Relaxed structures from a DFT study of S on Si's site at the Lomer edge dislocation in Si (Fd-3m)

They can include metastable forms and reference structures, such as a clean host or a free molecule. Learned potentials proposed many of the starting structures, and made any amorphous part.

The defect in the dipole's cell (SSi559), relaxed in r2SCAN:
560
Lattice="19.118 -19.3038 -1.9265 19.1181 19.3038 1.9234 0 0 15.3992" pbc="T T T"
Si 19.199 -17.253 -0.001
Si 21.218 -15.873 -0.001
Si 17.391 -15.846 -0.001
Si 19.638 -11.759 0.004
Si 23.489 -11.753 0.007
Si 15.917 -11.655 -0.016
Si 12.136 -11.551 -0.003
Si 21.566 -10.386 0.03
Si 25.451 -10.372 0
Si 10.201 -10.289 -0.002
Si 14.062 -10.284 -0.002
Si 17.829 -10.296 0.005
Si 8.276 -6.473 -0.001
Si 12.117 -6.466 0
Si 15.815 -6.295 0.011
Si 23.392 -6.174 -0.004
Si 27.344 -6.036 -0.003
Si 31.269 -6.034 -0.003
Si 10.194 -5.236 -0.001
Si 6.491 -5.025 -0.001
Si 13.891 -5.006 0.002
Si 17.547 -4.787 0.001
Si 21.407 -4.814 -0.025
Si 25.284 -4.741 -0.006
Si 33.333 -4.74 -0.003
Si 29.307 -4.571 -0.003
Si 9.002 -1.246 -0.001
Si 11.383 -1.239 0
Si 5.412 -0.769 0
Si 1.54 -0.712 0
Si 14.965 -0.748 -0.001
Si 18.837 -0.701 -0.002
Si 22.71 -0.665 -0.002
Si 35.902 -0.668 -0.003
Si 26.66 -0.543 -0.002
Si 31.959 -0.543 -0.002
Si 19.487 -6.109 0.083
Si 18.848 -18.596 1.924
Si 17.58 -14.49 1.924
Si 21.401 -14.505 1.925
Si 23.406 -13.154 1.932
Si 19.534 -13.12 1.931
Si 15.844 -12.978 1.915
Si 10.197 -9.01 1.924
Si 14.051 -9.005 1.926
Si 17.78 -8.98 1.936
Si 21.557 -8.961 1.926
Si 25.451 -8.938 1.924
Si 29.31 -8.927 1.923
Si 8.263 -7.747 1.924
Si 12.127 -7.743 1.924
Si 15.892 -7.616 1.929
Si 19.627 -7.573 1.921
Si 23.472 -7.572 1.924
Si 27.374 -7.483 1.923
Si 10.198 -3.99 1.924
Si 6.584 -3.725 1.924
Si 13.81 -3.706 1.927
Si 21.193 -3.456 1.918
Si 17.381 -3.442 1.932
Si 25.153 -3.347 1.921
Si 33.459 -3.341 1.922
Si 29.306 -3.11 1.922
Si 8.505 -2.48 1.924
Si 11.882 -2.47 1.926
Si 4.987 -2.102 1.925
Si 15.396 -2.072 1.927
Si 19.193 -2.045 1.92
Si 23.037 -2.032 1.915
Si 35.567 -2.021 1.922
Si 27.049 -1.897 1.921
Si 31.563 -1.894 1.922
Si 7.943 1.892 1.924
Si 12.447 1.9 1.925
Si 3.941 2.016 1.925
Si 16.446 2.024 1.924
Si 20.301 2.053 1.923
Si 24.099 2.097 1.923
Si 34.52 2.1 1.922
Si 27.623 2.48 1.922
Si 31.003 2.483 1.923
Si 10.194 3.113 1.925
Si 6.047 3.337 1.925
Si 14.341 3.348 1.925
Si 18.285 3.441 1.924
Si 22.111 3.459 1.923
Si 25.698 3.719 1.923
Si 32.927 3.727 1.922
Si 29.313 3.995 1.922
Si 8.259 7.483 1.924
Si 12.129 7.485 1.924
Si 16.034 7.573 1.924
Si 19.878 7.563 1.923
Si 23.614 7.622 1.923
Si 27.385 7.748 1.922
Si 10.193 8.928 1.925
Si 14.054 8.937 1.924
Si 17.953 8.957 1.924
Si 21.724 8.983 1.923
Si 25.459 9.009 1.923
Si 23.681 12.992 1.923
Si 16.108 13.137 1.924
Si 19.975 13.108 1.923
Si 18.11 14.496 1.924
Si 21.928 14.485 1.923
Si 19.198 -17.253 3.849
Si 21.217 -15.873 3.85
Si 17.388 -15.846 3.849
Si 15.896 -11.678 3.849
Si 19.632 -11.744 3.85
Si 23.475 -11.739 3.848
Si 12.128 -11.554 3.849
Si 25.452 -10.372 3.848
Si 10.195 -10.291 3.849
Si 14.052 -10.291 3.85
Si 8.276 -6.473 3.849
Si 12.119 -6.467 3.849
Si 19.532 -6.188 3.842
Si 23.398 -6.169 3.85
Si 27.348 -6.035 3.847
Si 31.271 -6.034 3.847
Si 10.195 -5.237 3.849
Si 6.491 -5.026 3.849
Si 13.9 -5.014 3.848
Si 17.581 -4.812 3.845
Si 21.399 -4.812 3.848
Si 25.288 -4.741 3.847
Si 33.334 -4.739 3.847
Si 29.309 -4.571 3.847
Si 9.002 -1.246 3.849
Si 5.412 -0.769 3.85
Si 1.54 -0.712 3.85
Si 18.838 -0.706 3.847
Si 22.706 -0.674 3.844
Si 35.901 -0.668 3.847
Si 26.658 -0.545 3.846
Si 31.958 -0.543 3.847
Si 7.546 0.543 3.85
Si 16.78 0.673 3.85
Si 20.65 0.71 3.847
Si 24.52 0.757 3.844
Si 34.094 0.766 3.847
Si 28.12 1.244 3.846
Si 30.503 1.248 3.847
Si 10.193 4.575 3.848
Si 14.214 4.745 3.849
Si 18.106 4.811 3.848
Si 21.925 4.815 3.848
Si 25.608 5.021 3.848
Si 33.029 5.037 3.841
Si 29.317 5.242 3.846
Si 8.233 6.035 3.849
Si 12.155 6.038 3.849
Si 16.106 6.171 3.848
Si 19.973 6.196 3.848
Si 23.68 6.308 3.848
Si 27.393 6.472 3.847
Si 31.239 6.478 3.845
Si 17.953 10.348 3.849
Si 21.723 10.319 3.848
Si 25.458 10.293 3.848
Si 14.054 10.372 3.849
Si 16.035 11.735 3.849
Si 19.878 11.741 3.848
Si 23.613 11.679 3.848
Si 12.127 11.822 3.849
Si 22.118 15.841 3.848
Si 18.29 15.867 3.849
Si 20.308 17.248 3.848
Si 21.556 -10.353 3.851
Si 17.788 -10.322 3.855
Si 15.827 -6.302 3.851
Si 11.383 -1.238 3.851
Si 14.964 -0.749 3.852
Si 12.837 0.554 3.853
Si 3.604 0.664 3.85
Si 6.18 4.728 3.854
Si 18.847 -18.596 5.774
Si 17.58 -14.488 5.773
Si 21.398 -14.501 5.773
Si 19.534 -13.114 5.773
Si 23.399 -13.141 5.773
Si 15.829 -12.994 5.774
Si 10.197 -9.01 5.774
Si 14.053 -9.005 5.773
Si 17.788 -8.978 5.773
Si 21.558 -8.961 5.773
Si 25.452 -8.938 5.772
Si 29.311 -8.926 5.772
Si 8.263 -7.747 5.774
Si 12.128 -7.743 5.774
Si 15.897 -7.619 5.773
Si 19.637 -7.566 5.772
Si 23.474 -7.574 5.772
Si 27.375 -7.483 5.772
Si 10.197 -3.991 5.774
Si 6.583 -3.725 5.774
Si 13.807 -3.713 5.773
Si 17.387 -3.455 5.773
Si 21.209 -3.438 5.773
Si 25.156 -3.343 5.772
Si 33.459 -3.341 5.772
Si 29.308 -3.109 5.772
Si 8.504 -2.481 5.773
Si 11.882 -2.473 5.774
Si 4.987 -2.102 5.775
Si 15.4 -2.086 5.773
Si 19.195 -2.047 5.773
Si 23.05 -2.022 5.773
Si 35.566 -2.021 5.772
Si 27.051 -1.894 5.773
Si 31.564 -1.893 5.772
Si 7.944 1.89 5.776
Si 12.44 1.906 5.773
Si 3.941 2.016 5.776
Si 16.443 2.026 5.773
Si 20.298 2.054 5.772
Si 24.096 2.089 5.772
Si 34.518 2.1 5.771
Si 27.623 2.478 5.771
Si 31.004 2.485 5.769
Si 10.192 3.117 5.774
Si 6.05 3.334 5.778
Si 14.339 3.35 5.774
Si 18.283 3.442 5.773
Si 22.111 3.457 5.773
Si 25.696 3.714 5.772
Si 32.929 3.731 5.767
Si 29.312 3.995 5.771
Si 8.258 7.482 5.774
Si 12.129 7.485 5.774
Si 16.034 7.572 5.773
Si 19.877 7.563 5.773
Si 23.612 7.622 5.772
Si 27.381 7.747 5.772
Si 10.193 8.928 5.774
Si 14.054 8.937 5.773
Si 17.953 8.957 5.774
Si 21.722 8.983 5.773
Si 25.456 9.009 5.773
Si 23.681 12.992 5.773
Si 16.108 13.138 5.774
Si 19.975 13.108 5.773
Si 18.11 14.497 5.774
Si 21.928 14.485 5.773
Si 19.198 -17.252 7.698
Si 21.217 -15.873 7.696
Si 17.389 -15.845 7.697
Si 15.896 -11.678 7.698
Si 19.632 -11.744 7.697
Si 23.474 -11.739 7.698
Si 12.128 -11.554 7.698
Si 21.556 -10.353 7.696
Si 25.451 -10.371 7.697
Si 10.195 -10.291 7.698
Si 14.052 -10.291 7.697
Si 17.788 -10.322 7.692
Si 8.276 -6.473 7.699
Si 12.119 -6.467 7.698
Si 15.827 -6.302 7.695
Si 19.532 -6.188 7.702
Si 23.398 -6.17 7.695
Si 27.348 -6.035 7.697
Si 31.271 -6.034 7.697
Si 10.195 -5.237 7.699
Si 6.491 -5.026 7.699
Si 13.899 -5.014 7.699
Si 17.581 -4.811 7.7
Si 21.399 -4.813 7.697
Si 25.288 -4.741 7.698
Si 33.334 -4.739 7.697
Si 29.309 -4.571 7.697
Si 9.002 -1.249 7.698
Si 11.383 -1.238 7.697
Si 5.412 -0.769 7.7
Si 1.539 -0.712 7.7
Si 14.964 -0.748 7.692
Si 18.838 -0.705 7.699
Si 22.706 -0.673 7.701
Si 35.9 -0.667 7.697
Si 26.66 -0.543 7.698
Si 31.958 -0.542 7.697
Si 7.548 0.539 7.699
Si 12.836 0.554 7.693
Si 3.604 0.663 7.7
Si 16.78 0.673 7.696
Si 20.65 0.711 7.698
Si 24.521 0.758 7.701
Si 34.093 0.767 7.697
Si 28.122 1.246 7.698
Si 30.507 1.253 7.698
Si 10.191 4.576 7.699
Si 6.174 4.737 7.699
Si 14.214 4.745 7.699
Si 18.106 4.811 7.698
Si 21.924 4.815 7.698
Si 25.606 5.02 7.696
Si 33.018 5.026 7.697
Si 29.313 5.24 7.697
Si 8.233 6.036 7.699
Si 12.154 6.038 7.699
Si 16.106 6.171 7.698
Si 19.973 6.196 7.698
Si 23.678 6.308 7.697
Si 27.39 6.47 7.697
Si 31.234 6.474 7.697
Si 17.953 10.348 7.698
Si 21.723 10.319 7.698
Si 25.457 10.293 7.697
Si 14.054 10.372 7.698
Si 16.035 11.735 7.699
Si 19.878 11.741 7.698
Si 23.613 11.679 7.698
Si 12.128 11.822 7.699
Si 22.117 15.842 7.698
Si 18.289 15.867 7.699
Si 20.307 17.248 7.698
Si 18.848 -18.596 9.623
Si 17.581 -14.49 9.622
Si 21.401 -14.505 9.621
Si 23.406 -13.153 9.614
Si 19.534 -13.119 9.615
Si 15.844 -12.977 9.632
Si 10.196 -9.011 9.623
Si 14.051 -9.005 9.621
Si 17.78 -8.979 9.611
Si 21.557 -8.96 9.62
Si 25.45 -8.938 9.621
Si 29.31 -8.927 9.622
Si 8.263 -7.747 9.624
Si 12.127 -7.743 9.622
Si 15.892 -7.616 9.618
Si 19.626 -7.572 9.623
Si 23.472 -7.572 9.621
Si 27.374 -7.483 9.622
Si 10.198 -3.991 9.623
Si 6.584 -3.725 9.624
Si 13.81 -3.706 9.619
Si 21.193 -3.456 9.627
Si 17.379 -3.44 9.611
Si 25.153 -3.346 9.623
Si 33.459 -3.341 9.622
Si 29.306 -3.11 9.622
Si 8.505 -2.481 9.624
Si 11.882 -2.47 9.622
Si 4.987 -2.102 9.625
Si 15.396 -2.071 9.617
Si 19.193 -2.045 9.626
Si 23.037 -2.031 9.63
Si 35.566 -2.021 9.622
Si 27.049 -1.896 9.623
Si 31.563 -1.893 9.622
Si 7.944 1.89 9.621
Si 12.446 1.9 9.621
Si 3.941 2.016 9.623
Si 16.446 2.024 9.622
Si 20.301 2.053 9.623
Si 24.099 2.097 9.623
Si 34.519 2.1 9.622
Si 27.624 2.481 9.622
Si 31.005 2.485 9.626
Si 10.195 3.113 9.622
Si 6.05 3.335 9.62
Si 14.341 3.348 9.622
Si 18.285 3.441 9.622
Si 22.111 3.46 9.623
Si 25.698 3.72 9.622
Si 32.929 3.731 9.627
Si 29.313 3.996 9.623
Si 8.258 7.483 9.624
Si 12.128 7.485 9.623
Si 16.034 7.572 9.623
Si 19.877 7.563 9.623
Si 23.612 7.622 9.622
Si 27.381 7.746 9.622
Si 10.193 8.928 9.623
Si 14.054 8.937 9.623
Si 17.953 8.957 9.623
Si 21.722 8.983 9.623
Si 25.456 9.009 9.622
Si 23.681 12.992 9.623
Si 16.108 13.138 9.624
Si 19.975 13.108 9.623
Si 18.11 14.497 9.623
Si 21.928 14.485 9.623
Si 19.199 -17.253 11.548
Si 21.218 -15.873 11.546
Si 17.391 -15.846 11.547
Si 19.638 -11.759 11.542
Si 23.489 -11.752 11.539
Si 21.565 -10.384 11.517
Si 25.452 -10.373 11.544
Si 10.201 -10.289 11.55
Si 14.062 -10.284 11.549
Si 17.829 -10.295 11.542
Si 8.276 -6.473 11.549
Si 12.117 -6.467 11.547
Si 15.815 -6.295 11.535
Si 23.392 -6.173 11.549
Si 19.485 -6.104 11.458
Si 27.344 -6.036 11.547
Si 31.269 -6.034 11.547
Si 10.194 -5.236 11.549
Si 6.491 -5.026 11.549
Si 13.891 -5.006 11.545
Si 17.545 -4.784 11.542
Si 33.333 -4.739 11.547
Si 29.306 -4.571 11.547
Si 9.002 -1.246 11.548
Si 11.383 -1.239 11.548
Si 5.412 -0.769 11.549
Si 1.54 -0.712 11.549
Si 14.965 -0.748 11.546
Si 18.837 -0.701 11.548
Si 22.71 -0.665 11.547
Si 35.901 -0.668 11.547
Si 26.659 -0.543 11.547
Si 31.959 -0.543 11.547
Si 7.546 0.543 11.548
Si 12.838 0.553 11.547
Si 3.604 0.664 11.549
Si 16.78 0.674 11.548
Si 20.651 0.712 11.548
Si 24.523 0.764 11.547
Si 34.095 0.766 11.546
Si 28.121 1.246 11.547
Si 30.504 1.249 11.548
Si 10.194 4.573 11.548
Si 6.179 4.729 11.544
Si 14.215 4.744 11.547
Si 18.107 4.811 11.548
Si 21.925 4.817 11.548
Si 25.609 5.023 11.548
Si 29.317 5.243 11.549
Si 8.234 6.034 11.547
Si 12.155 6.037 11.547
Si 16.107 6.17 11.548
Si 19.973 6.196 11.548
Si 23.68 6.309 11.548
Si 27.393 6.473 11.548
Si 31.239 6.478 11.549
Si 17.953 10.348 11.548
Si 21.723 10.319 11.548
Si 25.458 10.293 11.547
Si 14.054 10.371 11.548
Si 16.035 11.735 11.548
Si 19.878 11.741 11.548
Si 23.613 11.679 11.547
Si 12.127 11.822 11.548
Si 22.117 15.841 11.548
Si 18.289 15.867 11.548
Si 20.308 17.248 11.548
Si 15.917 -11.655 11.564
Si 12.136 -11.551 11.55
Si 21.407 -4.813 11.569
Si 25.283 -4.741 11.55
Si 33.029 5.038 11.554
Si 18.849 -18.596 13.473
Si 17.582 -14.491 13.473
Si 21.401 -14.505 13.473
Si 19.536 -13.118 13.473
Si 23.401 -13.143 13.472
Si 15.839 -12.987 13.473
Si 21.673 -9.107 13.474
Si 10.214 -9.007 13.474
Si 14.086 -9.002 13.473
Si 17.799 -8.956 13.473
Si 25.437 -8.946 13.471
Si 29.307 -8.93 13.472
Si 8.274 -7.747 13.474
Si 12.151 -7.739 13.473
Si 15.921 -7.579 13.473
Si 23.462 -7.573 13.472
S 19.63 -7.53 13.472
Si 27.366 -7.485 13.472
Si 10.197 -3.99 13.473
Si 6.584 -3.724 13.474
Si 13.807 -3.709 13.473
Si 17.374 -3.439 13.472
Si 21.211 -3.43 13.472
Si 25.155 -3.343 13.472
Si 33.459 -3.342 13.472
Si 29.307 -3.109 13.472
Si 8.505 -2.479 13.473
Si 11.881 -2.47 13.474
Si 4.987 -2.101 13.474
Si 15.393 -2.074 13.472
Si 19.191 -2.043 13.472
Si 23.053 -2.017 13.472
Si 35.567 -2.021 13.472
Si 27.051 -1.894 13.472
Si 31.564 -1.893 13.472
Si 7.943 1.892 13.474
Si 12.446 1.901 13.473
Si 3.941 2.016 13.474
Si 16.444 2.026 13.473
Si 20.301 2.055 13.472
Si 24.099 2.096 13.473
Si 34.52 2.1 13.472
Si 27.623 2.48 13.472
Si 31.003 2.483 13.473
Si 10.194 3.114 13.473
Si 6.047 3.337 13.473
Si 14.341 3.35 13.473
Si 18.285 3.442 13.473
Si 22.112 3.46 13.473
Si 25.698 3.72 13.472
Si 32.928 3.728 13.473
Si 29.313 3.995 13.472
Si 8.26 7.481 13.473
Si 12.129 7.484 13.473
Si 16.035 7.572 13.473
Si 19.878 7.563 13.473
Si 23.614 7.622 13.473
Si 27.386 7.749 13.473
Si 10.194 8.927 13.473
Si 14.055 8.937 13.473
Si 17.953 8.957 13.473
Si 21.724 8.983 13.473
Si 25.459 9.009 13.473
Si 23.681 12.992 13.473
Si 16.107 13.137 13.473
Si 19.975 13.108 13.473
Si 18.11 14.497 13.473
Si 21.928 14.485 13.473
Si 7.547 0.543 15.399
Si 12.838 0.552 15.399
Si 3.604 0.664 15.399
Si 16.78 0.674 15.397
Si 20.652 0.712 15.396
Si 24.524 0.764 15.398
Si 34.095 0.766 15.396
Si 28.121 1.245 15.397
Si 30.504 1.249 15.397
Si 10.194 4.573 15.399
Si 6.174 4.734 15.399
Si 14.215 4.744 15.399
Si 18.107 4.81 15.398
Si 21.925 4.817 15.398
Si 25.608 5.022 15.397
Si 33.024 5.031 15.397
Si 29.316 5.242 15.397
Si 8.233 6.035 15.399
Si 12.155 6.038 15.399
Si 16.107 6.17 15.399
Si 19.973 6.196 15.398
Si 23.68 6.309 15.397
Si 27.392 6.472 15.397
Si 31.238 6.476 15.397
Si 17.954 10.348 15.398
Si 21.726 10.319 15.397
Si 25.465 10.294 15.397
Si 14.053 10.372 15.398
Si 16.035 11.735 15.398
Si 19.879 11.74 15.398
Si 23.618 11.679 15.397
Si 12.125 11.822 15.398
Si 22.118 15.842 15.398
Si 18.29 15.867 15.398
Si 20.308 17.248 15.398
